First-principles data

At the rev-vdW-DF2//r²SCAN+rVV10 level, SiCl4 adsorbed on the clean adatom–rest-atom reconstructed Si(111)-(2×2) surface (coverage 0.65 per nm², reacted: split into SiCl3 (on Si) and Cl (on Si), 1 Si-Cl bond opened) (remark: the same calculation in r2SCAN+rVV10 missed its lab check; other products may be lower) shows a reactive adsorption energy from the gas (negative if exothermic) of -2.21 eV. At the RPBE-D3//r²SCAN+rVV10 level, Si2Cl6 on dehydrated amorphous SiO2 with strained, exposed Si and 1.4 free OH/nm² (coverage 0.69 per nm², reacted: split into Si2Cl5 (on O) and Cl (on Si), 1 Si-Cl bond opened) (remark: the same calculation in r2SCAN+rVV10 missed its lab check; one small patch, and a learned potential made the glass; the surface is metastable, as it has a lower form; other products may be lower) shows a reactive adsorption energy from the gas (negative if exothermic) of -2.87 eV.